Calculated properties

[ωB97M-V//ωB97X-D3(BJ)] gas-phase dissociation Sn(iPr)(NMe2)⁺ → Sn(NMe2)⁺ + iPr (remark: not checked against measurements): dissociation energy at 0 K = 1.14 eV
[ωB97M-V//ωB97X-D3(BJ)] the gas-phase dissociation MoClI⁺ → MoCl + I⁺ (remark: not checked against measurements; includes a large, rough spin-orbit shift): dissociation energy at 0 K = 4.39 eV